First-principles data

Q: What does DFT (r2SCAN) give for Pb at the Σ9 (221)[1-10] symmetric tilt grain boundary in fcc Au (one solute atom per 0.77 nm²) (remark: this method missed its lab check)?
A: The min E_seg vs. substitutional solute in bulk Au (E_seg < 0: segregation favored) is -0.53 eV.